We ran HSE06 (partly with r2SCAN force constants) + T-matrix and Boltzmann transport on calcium at the gallium position in ZnInGaO4 in R3m (ordered structure, charge state -1, phonon-carrier scattering neglected, defect concentration 1×10²⁰ cm⁻³, directionally averaged) (remark: the same calculation in r2SCAN missed its lab check on dopants that give free carriers; the defect's scattering is probably a little low; the real, disordered material conducts heat much less well) and found that its phononic thermal conductivity kph at 200 K is 38.0 W/m·K, its phononic thermal conductivity kph at 400 K is 16.4 W/m·K and its phononic thermal conductivity kph at 600 K is 10.5 W/m·K.
When arsenic at the boron position in zinc blende BP in F-43m (with 1 × 10²⁰ cm⁻³ of charge-neutral defects) is calculated with r2SCAN + T-matrix and Boltzmann transport (remark: this method missed its lab check; rough, as its electronic state depends on the k-points), the phononic thermal conductivity kph at 200 K is 197 W/m·K, the phononic thermal conductivity kph at 400 K is 107 W/m·K and the phononic thermal conductivity kph at 600 K is 80.0 W/m·K.
We ran HSE06 (partly with r2SCAN force constants) + T-matrix and Boltzmann transport on an interstitial oxygen atom in β-Si3N4 (direction-averaged, at a neutral defect density of 1e20 cm^-3) (remark: the same calculation in r2SCAN missed its lab check; this method makes the pure crystal's conductivity far too high) and found that its phononic thermal conductivity kph at 200 K is 212 W/m·K, its phononic thermal conductivity kph at 400 K is 98.7 W/m·K and its phononic thermal conductivity kph at 600 K is 65.0 W/m·K.
We ran HSE06 (partly with r2SCAN force constants) + T-matrix and Boltzmann transport on an interstitial hydrogen atom in periclase (MgO) ([defect] = 1×10²⁰ cm⁻³, q = +1, ignoring scattering from mobile carriers) (remark: the same calculation in r2SCAN missed its lab check on dopants that give free carriers; the defect's scattering is probably a little low) and found that its phononic thermal conductivity kph at 200 K is 64.2 W/m·K, its phononic thermal conductivity kph at 400 K is 33.2 W/m·K and its phononic thermal conductivity kph at 600 K is 21.7 W/m·K.
When an interstitial magnesium atom in diamond cubic Si ([defect] = 1×10²⁰ cm⁻³, q = +2, ignoring scattering from mobile carriers) is calculated with r2SCAN + T-matrix and Boltzmann transport (remark: this method missed its lab check on dopants that give free carriers), the phononic thermal conductivity kph at 200 K is 188 W/m·K, the phononic thermal conductivity kph at 400 K is 85.3 W/m·K and the phononic thermal conductivity kph at 600 K is 56.2 W/m·K.
When interstitial Fe in wurtzite AlN in P63mc (charge +1, 3 unpaired electrons, no free-carrier scattering, 1e20 defects/cm³, averaged over directions) is calculated with r2SCAN + T-matrix and Boltzmann transport (remark: this method missed its lab check on dopants that give free carriers; the defect's scattering is probably a little low; leaves out scattering by the defect's spin or reorientation), the phononic thermal conductivity kph at 200 K is 219 W/m·K, the phononic thermal conductivity kph at 400 K is 115 W/m·K and the phononic thermal conductivity kph at 600 K is 81.4 W/m·K.
When silicon at the aluminum position in B3 AlSb ([defect] = 1×10²⁰ cm⁻³, q = +1, ignoring scattering from mobile carriers) is calculated with r2SCAN + T-matrix and Boltzmann transport (remark: this method missed its lab check on dopants that give free carriers; the defect's scattering is probably a little low), the phononic thermal conductivity kph at 200 K is 71.5 W/m·K, the phononic thermal conductivity kph at 400 K is 35.5 W/m·K and the phononic thermal conductivity kph at 600 K is 22.5 W/m·K.
We ran PBEsol (partly with r2SCAN force constants) + T-matrix and Boltzmann transport on aluminum at the germanium position in zinc blende GeSi in F-43m (ordered host, 1×10²⁰ defects per cm³ in charge state -1, excluding free-carrier scattering) (remark: the same calculation in r2SCAN missed its lab check on dopants that give free carriers; the real, disordered material conducts heat much less well) and found that its phononic thermal conductivity kph at 200 K is 110 W/m·K, its phononic thermal conductivity kph at 400 K is 58.2 W/m·K and its phononic thermal conductivity kph at 600 K is 39.4 W/m·K.